First-principles data

bare β-Ga₂O₃ (010) surface, surface Ga atom (bonded to 3 O, and to Cl of the adsorbate; 0.1 Å below the adsorbate-free surface's top heavy atom; one of 4 alike) beside reacted Si2Cl6 (split into Cl4Si2 (on O) and 2 × Cl (on Ga)), adsorbed at a surface density of 0.73 × 10¹⁴ per cm²; HSE06 ΔSCF on r2SCAN+rVV10 geometries (remark: its lab check passed, but had no case like this; the surface is metastable, as it has a lower form; its calibration, in a metal, may not carry over; other products may be lower); core-level Ga 2p3/2 binding energy (from the vacuum level of the adsorbate-free surface, calibrated to one measured line) 1123.53 eV